Simulation summary

monoclinic HfO2(001) hydroxylated to 7.6 bridged OH groups/nm², Cl atom (in AlCl2; bonded to Al, and to Hf of the surface; accepting an H bond from O) of reacted AlCl3 (split into AlCl2 (on Hf and O) and Cl (on Hf)), surface coverage 0.95 nm⁻² / HSE06 ΔSCF on r²SCAN+rVV10 geometries (remark: its lab check passed, but had no case like this; other products may be lower) / EB(Cl 2p3/2) (adsorbate-free surface E_vac = 0, calibrated to one experimental line) 203.91 eV